Calculated properties

r²SCAN run on rhombohedral Al4Ga3P7 (space group R3, #146), neutral Al vacancy (site 1 of 2), 28-atom cell finished: mean outward displacement of first-shell atoms from the defect site = -0.011 Å, largest host-atom relaxation distance = 0.030 Å
r²SCAN run on orthorhombic ordered Sc0.4In0.2Al0.4N (space group Imm2, #44), neutral N vacancy (next to 4 Al and 2 Sc), 50-atom cell finished: mean outward displacement of first-shell atoms from the defect site = 0.081 Å, largest host-atom relaxation distance = 0.115 Å
r²SCAN run on Na2TiTeO6 (space group R-3), neutral Te-on-Ti antisite, 40-atom cell finished: mean outward displacement of first-shell atoms from the defect site = 0.119 Å, largest host-atom relaxation distance = 0.240 Å
r²SCAN run on monoclinic ordered Ta0.125Nb0.875As0.125P0.875 (space group P2, #3), neutral antisite As on the Nb sublattice (site 3 of 5), 32-atom cell finished: mean outward displacement of first-shell atoms from the defect site = 0.063 Å, largest host-atom relaxation distance = 0.121 Å
r²SCAN run on Pt5NiGe4 (space group Amm2), neutral Pt vacancy (site 1 of 3), 30-atom cell finished: mean outward displacement of first-shell atoms from the defect site = -0.048 Å, largest host-atom relaxation distance = 0.132 Å
r2SCAN+rVV10 run on NbNi2Te2Se (space group P-1), neutral Ni-on-Se antisite, 36-atom cell finished: mean outward displacement of first-shell atoms from the defect site = -0.032 Å, largest host-atom relaxation distance = 0.090 Å
GGA-PBEsol run on monoclinic Co9LaMg2 (space group C2/m, #12), neutral antisite La on the Mg sublattice, 36-atom cell finished: mean outward displacement of first-shell atoms from the defect site = 0.075 Å, largest host-atom relaxation distance = 0.095 Å
r²SCAN run on rhombohedral ordered Y3Sc0.5Al0.5N4 (space group R-3m, #166), neutral Y vacancy (site 2 of 3), 48-atom cell finished: mean outward displacement of first-shell atoms from the defect site = 0.179 Å, largest host-atom relaxation distance = 0.183 Å
GGA-PBEsol run on tetragonal Ni3CoZr2Si4 (space group P-4m2, #115), neutral antisite Ni on the Co sublattice, 40-atom cell finished: mean outward displacement of first-shell atoms from the defect site = 0.011 Å, largest host-atom relaxation distance = 0.012 Å
r²SCAN run on ScNi6P4 (space group P-6m2), neutral Sc-on-Ni antisite (4-fold site), 33-atom cell finished: mean outward displacement of first-shell atoms from the defect site = 0.151 Å, largest host-atom relaxation distance = 0.194 Å
r²SCAN run on tetragonal Co5IrFe2 (space group I4/mmm, #139), neutral Fe vacancy, 32-atom cell finished: mean outward displacement of first-shell atoms from the defect site = -0.028 Å, largest host-atom relaxation distance = 0.092 Å
r²SCAN run on orthorhombic tricopper silicide (space group Pmmn, #59), neutral Cu vacancy (site 2 of 2), 32-atom cell finished: mean outward displacement of first-shell atoms from the defect site = -0.038 Å, largest host-atom relaxation distance = 0.073 Å
r²SCAN run on orthorhombic In2Au5Pd (space group Pbam, #55), neutral Pd vacancy, 32-atom cell finished: mean outward displacement of first-shell atoms from the defect site = -0.040 Å, largest host-atom relaxation distance = 0.098 Å
r²SCAN run on trigonal Zn3Se2Te (space group P3m1, #156), neutral antisite Te on the Se sublattice (site 1 of 2), 24-atom cell finished: mean outward displacement of first-shell atoms from the defect site = 0.117 Å, largest host-atom relaxation distance = 0.132 Å
r²SCAN run on tetragonal NbTaHfC3 (space group P4mm, #99), neutral C vacancy (next to 4 Nb and 2 Ta), 48-atom cell finished: mean outward displacement of first-shell atoms from the defect site = 0.092 Å, largest host-atom relaxation distance = 0.100 Å
r²SCAN run on Ti3Nb2Al2C3 (space group R3m), neutral C vacancy (site 1 of 3), 40-atom cell finished: mean outward displacement of first-shell atoms from the defect site = 0.069 Å, largest host-atom relaxation distance = 0.072 Å
r²SCAN run on monoclinic NbScSr2O6 (space group C2/m, #12), neutral Sr vacancy, 30-atom cell finished: mean outward displacement of first-shell atoms from the defect site = 0.255 Å, largest host-atom relaxation distance = 0.299 Å
r²SCAN run on tetragonal IrTaSr (space group P4/nmm, #129), neutral Ir vacancy, 24-atom cell finished: mean outward displacement of first-shell atoms from the defect site = 0.004 Å, largest host-atom relaxation distance = 0.075 Å
r²SCAN run on cubic ordered Ba0.5Sr0.5Al2 (space group F-43m, #216), neutral antisite Sr on the Ba sublattice, 24-atom cell finished: mean outward displacement of first-shell atoms from the defect site = -0.028 Å, largest host-atom relaxation distance = 0.046 Å
r²SCAN run on rhombohedral B4PAsSb2 (space group R3m, #160), neutral antisite As on the Sb sublattice (site 2 of 2), 32-atom cell finished: mean outward displacement of first-shell atoms from the defect site = -0.111 Å, largest host-atom relaxation distance = 0.116 Å
r²SCAN run on RhPdCuIn (space group F-43m), neutral In vacancy, 32-atom cell finished: mean outward displacement of first-shell atoms from the defect site = -0.144 Å, largest host-atom relaxation distance = 0.203 Å
r2SCAN+D3(BJ) run on GaAlS3 (space group Cmc21), neutral Al vacancy, 30-atom cell finished: mean outward displacement of first-shell atoms from the defect site = 0.048 Å, largest host-atom relaxation distance = 0.350 Å
GGA-PBEsol run on orthorhombic GaIr4Mn3 (space group Pmmm, #47), neutral Ir vacancy (next to 4 Ga, 4 Ir and 4 Mn), 32-atom cell (remark: doubtful) finished: mean outward displacement of first-shell atoms from the defect site = -0.025 Å, largest host-atom relaxation distance = 0.081 Å
r²SCAN run on Al5PSb4 (space group I-4), neutral Sb-on-P antisite, 40-atom cell finished: mean outward displacement of first-shell atoms from the defect site = 0.219 Å, largest host-atom relaxation distance = 0.220 Å